Simulation summary

We ran r2SCAN on NbSn3S2Se6 (P3m1, no. 156) (remark: doubtful: it includes the strain energy of another functional's geometry) and found that its formation energy per atom is -0.54 eV atom⁻¹.
We ran PBE on Ru3CoAl6 (P3m1) (remark: doubtful: it includes the strain energy of another functional's geometry) and found that its formation energy per atom is -0.42 eV atom⁻¹.
When lutetium orthotantalate (LuTaO4) (P-4m2, no. 115) is calculated with WC (remark: doubtful: it includes the strain energy of another functional's geometry), the formation energy per atom is -3.23 eV atom⁻¹.
We ran PET-OMat-S (machine-learned potential) on In2As3Al3N8 (Pm, no. 6) and found that its formation energy per atom is -0.20 eV atom⁻¹.
We ran LDA on ScLaSi2O7 (C2, no. 5) (remark: doubtful: it includes the strain energy of another functional's geometry) and found that its formation energy per atom is -3.56 eV atom⁻¹.
We ran vdW-DF2 on Pt3CuAl4 (R3) and found that its formation energy per atom is -0.83 eV atom⁻¹.
When Sn6PbSi3 (Cm, no. 8) is calculated with SevenNet-0 (machine-learned potential), the formation energy per atom is 0.18 eV atom⁻¹.
When Mg2ZrVS6 (R3, no. 146) is calculated with PET-OMat-S (machine-learned potential), the formation energy per atom is -1.19 eV atom⁻¹.
We ran r2SCAN on AuAg2Sb (P-6m2, no. 187) and found that its formation energy per atom is 0.14 eV atom⁻¹.
We ran PBE on La2Au4AgIn (R-3m, no. 166) and found that its formation energy per atom is -0.65 eV atom⁻¹.
We ran PBE on SnGe3 (P-6m2) and found that its formation energy per atom is 0.06 eV atom⁻¹.
We ran LDA on TiNiSi4 (R-3m, no. 166) and found that its formation energy per atom is -0.42 eV atom⁻¹.
We ran optB86b-vdW on CoMnCSe (Pmn2_1, no. 31) (remark: doubtful: it includes the strain energy of another functional's geometry) and found that its formation energy per atom is 0.08 eV atom⁻¹.
We ran rSCAN on SrSn3Te4 (Pm-3m) and found that its formation energy per atom is -0.68 eV atom⁻¹.
We ran PBEsol on MnVAs2 (P-3m1, no. 164) and found that its formation energy per atom is -0.35 eV atom⁻¹.
We ran PBEsol on BaCaSn2O6 (P4/mmm, no. 123) and found that its formation energy per atom is -2.24 eV atom⁻¹.
We ran PBEsol on hexaindium heptasulfide (In6S7) (P2_1/m, no. 11) and found that its formation energy per atom is -0.55 eV atom⁻¹.
We ran PBE on NbNi9Al2 (P4/mmm, no. 123) (remark: doubtful: it includes the strain energy of another functional's geometry) and found that its formation energy per atom is -0.41 eV atom⁻¹.
When Li6S2HI (C2, no. 5) is calculated with optB88-vdW (remark: doubtful: it includes the strain energy of another functional's geometry), the formation energy per atom is -1.21 eV atom⁻¹.
When Ni4AuCuSn2 (Amm2) is calculated with PBEsol, the formation energy per atom is -0.14 eV atom⁻¹.
We ran PBEsol on SrHfZn6Ge3 (P-6) and found that its formation energy per atom is -0.24 eV atom⁻¹.
When ScAu2P2As (P-6m2) is calculated with LDA (remark: doubtful: it includes the strain energy of another functional's geometry), the formation energy per atom is -0.12 eV atom⁻¹.
We ran PBEsol on Zn3S2Se (P6_3mc, no. 186) and found that its formation energy per atom is -0.75 eV atom⁻¹.
When SnMoS4 (P3m1) is calculated with PET-OMAD-S (machine-learned potential) (remark: doubtful: it includes the strain energy of another functional's geometry), the formation energy per atom is -0.45 eV atom⁻¹.
We ran revPBE on In2AlN3 (Cm, no. 8) (remark: doubtful: it includes the strain energy of another functional's geometry) and found that its formation energy per atom is -0.29 eV atom⁻¹.
We ran PBEsol on Cd2SeTe (R-3m, no. 166) and found that its formation energy per atom is -0.34 eV atom⁻¹.
We ran r2SCAN on copper thiogallate (CuGaS2) (R-3m, no. 166) and found that its formation energy per atom is -0.44 eV atom⁻¹.
We ran PBEsol on Cu3NbS2O2 (Cmm2, no. 35) and found that its formation energy per atom is -0.83 eV atom⁻¹.
When Hf2Ti3VN6 (Cm) is calculated with r2SCAN, the formation energy per atom is -1.78 eV atom⁻¹.
When PtRuGeSi (Pm, no. 6) is calculated with PBEsol, the formation energy per atom is -0.56 eV atom⁻¹.
When InGaSb2 (P3m1, no. 156) is calculated with r2SCAN (remark: doubtful: it includes the strain energy of another functional's geometry), the formation energy per atom is -0.21 eV atom⁻¹.
When Pb2PH (P3m1, no. 156) is calculated with PBEsol, the formation energy per atom is 0.23 eV atom⁻¹.